When SrAgTeF in P4/nmm is calculated with SevenNet-l3i5 (machine-learned potential), the arithmetic mean of the Voigt and Reuss shear moduli is 17.30 GPa, the E_Hill is 45.93 GPa, the elastic tensor component C11 is 77.79 GPa, the elastic tensor component C12 is 29.09 GPa, the elastic tensor component C13 is 33.55 GPa and the elastic tensor component C33 is 55.30 GPa.
We ran PBEsol+DMFT on YFeGa5 in P4/mmm and found that its largest paramagnetic-state d-shell local moment at long times is 0.355 Bohr magnetons, its largest equal-time local magnetic moment of any d shell is 1.745 Bohr magnetons and its m*/m_band is 1.293.
When Ni5Mn3 in I4/mmm is calculated with MS-B86bl, the magnetic moment per atom is 1.78 μB per atom.
We ran DFT (PBEsol) on NaHSe in Cc and found that its median of the optical transition energies is 6.663 eV.